crystal; space group; system; functional; theoretical bandgap [eV]
ordered Mg0.5Cd0.5Se; R3m, rhombohedral; using the MgCdS2 cell parameters; HSE06@PBE; 2.49
Nb4BPS2; P-3m1, trigonal; -; DFT-r2SCAN; 0.00